At the r2SCAN+rVV10//rev-vdW-DF2 level, the reaction Al(N(CH3)2)Cl2* → Al(N(CH3)2)Cl* + Cl* on Al-terminated θ-CuAl2(001) (remark: the same calculation in rev-vdW-DF2 missed its lab check) shows an activation barrier relative to the adsorbed reactant of 0.48 eV and a transition-state energy referenced to the vapor-phase reactant of -1.99 eV.
At the PBEsol + transition-state theory with r2SCAN vibrations level, Al$_{3}$Ni$_{5}$ [No. 65] (stoichiometric, a < b) (remark: the same calculation in r2SCAN missed its lab check on diffusion in compounds; a lower path may exist) shows an activation energy for net-transport (non-tracer) diffusion of whole formula units along the a axis at 300 °C of 3.65 eV, a log10 of the mass-transport (not tracer) diffusion coefficient of whole formula units in cm²/s at 100 °C along the a axis of -49.2, a log10 of the mass-transport (not tracer) diffusion coefficient of whole formula units in cm²/s at 300 °C along the a axis of -32.0 and a log10 of the mass-transport (not tracer) diffusion coefficient of whole formula units in cm²/s at 400 °C along the a axis of -27.3.
According to PBE0-D4//rev-vdW-DF2, the reaction In$_{2}$I$_{6}$(cr) = In$_{2}$I$_{6}$(g) (molecular crystal, space group P21/c, Z = 2 in the primitive cell, hypothetical structure based on the Ga analogue) (remark: the same calculation in rev-vdW-DF2 missed its lab check on differences between like compounds; the real compound may be bridged, and far less volatile) has a static energy of sublimation ΔE$_{sub}$, phonons and molecular vibrations excluded of 157.4 kJ/mol, a ΔH$_{sub}$(298 K) of 152.4 kJ/mol and a D4 dispersion contribution to the static sublimation energy of 164.2 kJ/mol.
At the PBE0-D3(BJ) level, the gas-phase reaction ZrI4 → ZrI3 + I (remark: not checked against measurements) shows a BDE at 298 K of 327.2 kJ/mol and a ΔS$_{rxn}$ at 298 K and 1 bar of 150 J/(mol K).
According to ωB97M-V//ωB97X-D3(BJ), the gas-phase dissociation In(CH2SiMe3)Cl2⁺ → In(CH2SiMe3)Cl + Cl⁺ (remark: not checked against measurements) has a dissociation energy at 0 K of 7.79 eV.
According to r2SCAN+rVV10, rock salt Ga0.75Sc0.25N with B on 12.5% of the cation sites (stress-free, one quasi-random Ga30Sc12B6N48 cell) has an average Bader charge per Ga atom of 1.70 e, an average Bader charge per Sc atom of 1.93 e, an average Bader charge per B atom of 2.24 e and an average Bader charge per N atom of -1.82 e.
According to r2SCAN+rVV10, a 3-atom Ag cluster on a free monolayer of MoS2, with one top S in 16 missing (lowest flat-lying form) (remark: the flat form isn't level) has a shortest Ag-Ag internuclear distance in the cluster of 2.63 Å, a nearest-neighbour distance to surface S of 2.71 Å, a net Bader charge of the cluster of 0.31 e, a Hirshfeld-partitioned net spin moment on the supported cluster of 0.1 μB and a metal–support adhesion energy of the whole cluster, with the free cluster held in its adsorbed shape (positive if bound) of 3.66 eV.
At the r2SCAN level, an O atom (bonded to 3 In and 1 Zn; 3.28 Å from the defect) at an O vacancy holding one H (charge +1; as H on metal; the missing O was bonded to 1 Ga and 3 Zn; nearest metals Zn at 1.8 Å, Zn at 1.9 Å, Zn at 2.6 Å, Ga at 3.0 Å and In at 3.4 Å) in amorphous InGaZnO$_{4}$ (remark: such values missed their lab check; a learned potential made the glass) shows an electric quadrupole coupling constant C_Q of the O-17 nucleus of -3.20 MHz and an EFG asymmetry parameter η of 0.39.